Calculated properties

SrCa2Au(010) [Pnma], 5.0 Å film
functional: PBEsol
density of states within about 0.2 eV of the Fermi level: 0.964 states/eV per atom

CaAuBi [Cmc21], neutral Vac_Ca, 24-atom cell, from the pure elements
functional: r2SCAN
formation energy: 2.5 eV

AuZn4Ga [P4/mmm], (110) surface, 9.7 Å film
functional: HSE06
work function: 4.3 eV

Cu2RhSe4 [P2/m], P substituting for Se (next to 2 Cu and 2 Rh), 1 in 16
functional: PBEsol
substitution energy: 0.4 eV

Hf2GaC [R-3m], (11-20) surface, 8.1 Å film
functional: r2SCAN+SOC
remark: doubtful: it includes the strain energy of another functional's geometry
surface energy: 2.5 J/m2

PdTeI2, S substituting for I (2-fold site) in a sheet, 25% S
functional: r2SCAN
remark: doubtful
work function: 6.2 eV

KTlCl2 [R3m]
functional: SevenNet-l3i5 (machine-learned potential)
volume: 34 Å³/atom

Fe4CoNi3B4 [Amm2], neutral H_i, 36-atom cell
functional: PBEsol
density of states within about 0.4 eV of the Fermi level: 0.871 states/eV per atom
spin polarisation near the Fermi level: -23.92 %
net spin moment of the cell: 22.87 μB
largest spin moment on one atom: 1.697 μB